Simulation summary

Q: What does r2SCAN+SOC give for a neutral platinum-on-niobium antisite (site 2 of 6) in Nb$_{14}$RuPt (Cmmm) (32-atom supercell, elemental reference states)?
A: The formation energy is -1.7 eV.

Q: What does SOGGA give for neutral interstitial zinc in BaZn$_3$Ga (I4mm) (25-atom supercell, elemental reference states) (remark: doubtful: it includes the strain energy of another functional's geometry)?
A: The formation energy is 0.6 eV.

Q: What does r2SCAN+rVV10 give for a neutral I vacancy (4-fold site) in Li2TlI3 (P-4m2) (48-atom cell, from the pure elements)?
A: The formation energy is 4.4 eV.

Task: estimate the DFT-r2SCAN result for a neutral O vacancy (site 3 of 3) in La2NiPtO6 (P21/c) (40-atom cell, from the pure elements).
Answer: formation energy 3.1 eV

Task: estimate the TPSS result for a neutral gallium-on-aluminum antisite (site 3 of 3) in GaAl$_5$As$_6$ (Pmm2) (24-atom supercell, elemental reference states) (remark: doubtful: it includes the strain energy of another functional's geometry).
Answer: formation energy 0.3 eV

Task: estimate the DFT (LDA) result for a neutral tellurium-site vacancy (site 1 of 9) in BiSb$_5$Te$_9$ (P3m1) (45-atom supercell, elemental reference states) (remark: doubtful: it includes the strain energy of another functional's geometry).
Answer: formation energy 1.6 eV

Task: estimate the DFT-PBEsol result for a neutral indium-site vacancy (next to 4 S) in AgIn$_5$S$_4$Se$_4$ (P$\bar{4}$2m) (28-atom supercell, elemental reference states).
Answer: formation energy 3.7 eV

Q: What does rev-vdW-DF2 give for a neutral Ge-on-Au antisite in CaAuZn2Ge (I4mm) (25-atom cell, from the pure elements) (remark: doubtful: it includes the strain energy of another functional's geometry)?
A: The formation energy is 0.5 eV.

Task: estimate the r2SCAN+SOC result for a neutral interstitial carbon atom in AlSnS$_2$ (R$\bar{3}$m) (28-atom supercell, elemental reference states) (remark: doubtful: it includes the strain energy of another functional's geometry).
Answer: formation energy 2.8 eV

Q: What does DFT-PBEsol give for a neutral calcium-site vacancy in CaFeOSe (Pnma) (32-atom supercell, elemental reference states)?
A: The formation energy is 3.9 eV.

Task: estimate the DFT-PBEsol result for a neutral antimony-site vacancy in CuSbSe (Pnma) (24-atom supercell, elemental reference states) (remark: doubtful).
Answer: formation energy 1.0 eV

Task: estimate the DFT-r2SCAN result for neutral interstitial O in RhAg2Cl6 (R-3) (36-atom host supercell, chemical potentials taken from the elemental phases) (remark: doubtful: it includes the strain energy of another functional's geometry).
Answer: formation energy 2.6 eV

Q: What does r2SCAN+rVV10 give for a neutral aluminum-site vacancy (site 2 of 2) in Co$_2$NiCuAl$_4$ (Amm2) (32-atom supercell, elemental reference states) (remark: doubtful: it includes the strain energy of another functional's geometry)?
A: The formation energy is 3.0 eV.

Task: estimate the r2SCAN+D3(BJ)-ATM result for a neutral zinc-site vacancy (site 1 of 4) in Hf$_3$CuZn$_8$ (Cm) (36-atom supercell, elemental reference states).
Answer: formation energy 0.8 eV

Task: estimate the DFT (LDA) result for a neutral In vacancy (next to 4 In, 7 Mg and 1 Zn) in Mg4ZnIn5 (P-1) (30-atom cell, from the pure elements) (remark: doubtful: it includes the strain energy of another functional's geometry).
Answer: formation energy 0.9 eV

Task: estimate the PET-MAD-S 1.6 (machine-learned potential) result for a neutral gold-site vacancy in Sr$_2$Ca$_2$Au (C2/m) (30-atom supercell, elemental reference states).
Answer: formation energy 2.0 eV

Q: What does DFT-HSE06 give for a neutral barium-site vacancy (4-fold site) in Ba$_5$Mg$_4$In$_4$ (P$\bar{1}$) (26-atom supercell, elemental reference states) (remark: doubtful: it includes the strain energy of another functional's geometry)?
A: The formation energy is 0.9 eV.

Q: What does MACE-MPA-0 (machine-learned potential) give for a neutral vanadium-on-tellurium antisite (site 2 of 4) in TaV$_3$Te$_8$ (P$\bar{6}$m2) (36-atom supercell, elemental reference states) (remark: doubtful: it includes the strain energy of another functional's geometry)?
A: The formation energy is 3.6 eV.

Q: What does r2SCAN+D3(BJ) give for a neutral carbon-site vacancy (3-fold site) in calcium squarate (I4$_1$/amd) (36-atom supercell, elemental reference states)?
A: The formation energy is 1.3 eV.

Task: estimate the DFT-r2SCAN result for a neutral lanthanum-site vacancy (site 2 of 4) in H-type lanthanum disilicate (P$\bar{1}$) (44-atom supercell, elemental reference states).
Answer: formation energy 15.1 eV

Q: What does r2SCAN+D3(BJ) give for a neutral tellurium-site vacancy in CdZn$_2$S$_2$Te (P3m1) (24-atom supercell, elemental reference states)?
A: The formation energy is 3.3 eV.

Task: estimate the DFT (LDA) result for a neutral germanium-site vacancy (site 3 of 5) in Sn$_3$Ge$_5$Si$_4$ (Cm) (36-atom supercell, elemental reference states) (remark: doubtful: it includes the strain energy of another functional's geometry).
Answer: formation energy 2.1 eV

Task: estimate the r2SCAN+rVV10 result for a neutral interstitial potassium atom in tungsten diarsenide (C2/m) (36-atom simulation cell, As-rich chemical potentials).
Answer: formation energy 8.0 eV

Q: What does DFT-r2SCAN give for a neutral niobium-site vacancy in TiNb$_2$Sb (P4$_2$/mmc) (32-atom supercell, elemental reference states)?
A: The formation energy is 1.7 eV.

Task: estimate the DFT-HSE06 result for a neutral Te-on-Ag antisite in AgTl3Te2 (P21/c) (24-atom cell, from the pure elements) (remark: doubtful: it includes the strain energy of another functional's geometry).
Answer: formation energy 1.2 eV

Q: What does DFT-r2SCAN give for a neutral interstitial carbon atom in TiMnPd$_{14}$ (P4/mmm) (32-atom supercell, elemental reference states)?
A: The formation energy is 0.7 eV.

Task: estimate the r2SCAN+rVV10 result for a neutral Se-on-S antisite (site 1 of 5) in Hg2Zn6S5Se3 (R3m) (48-atom cell, from the pure elements).
Answer: formation energy 0.1 eV

Task: estimate the TM result for a neutral Hg vacancy in Cd2HgSeTe2 (C2) (24-atom cell, from the pure elements) (remark: doubtful: it includes the strain energy of another functional's geometry).
Answer: formation energy 1.5 eV

Task: estimate the vdW-DF result for a neutral strontium-on-lanthanum antisite in SrLaTi$_2$O$_6$ (Pmn2$_1$) (40-atom supercell, elemental reference states) (remark: doubtful: it includes the strain energy of another functional's geometry).
Answer: formation energy 0.0 eV

Q: What does PET-MAD-S 1.6 (machine-learned potential) give for a neutral nitrogen-site vacancy in RaHN (I4mm) (24-atom supercell, elemental reference states)?
A: The formation energy is 1.0 eV.

Task: estimate the DFT-HSE06 result for a neutral ruthenium-on-nickel antisite in Y$_2$RuNiGa$_4$ (Amm2) (32-atom supercell, elemental reference states) (remark: doubtful: it includes the strain energy of another functional's geometry).
Answer: formation energy 0.4 eV

Task: estimate the DFT-PBEsol result for a neutral Al-on-Ge antisite in CoAl6Ge2 (P31m) (27-atom cell, from the pure elements) (remark: doubtful).
Answer: formation energy 0.3 eV